First-principles data

compound  system  theory  remark  smallest bond length d(Zr–O) [angstrom]  distance from Zr to its farthest bonded O neighbor [angstrom]  d(Zr–O_ads) [angstrom]
clean (-111)-oriented monoclinic ZrO2 surface  surface Zr atom (bonded to 6 O, and to O of the adsorbate; 1.4 Å below the adsorbate-free surface's top heavy atom; one of 2 alike) beside reacted hexafluoroacetylacetone (enol) (split into C5HF6O2 (on Zr) and H (on O)), coverage 0.75 per nm²  r2SCAN+rVV10  other products may be lower  2.03  2.23  2.28